DFT results

At the rVV10 level, Ge4NF4Cl (Cm, #8) shows a mass density of 3.421 g/cm3, an average nearest-neighbor distance ⟨d_NN⟩ of 1.997 Å, a lattice parameter a of 10.16 Å, a b-axis lattice constant of 8.058 Å, a unit cell dimension c of 4.935 Å and a ∠(a, c) of the conventional cell of 91.42 deg.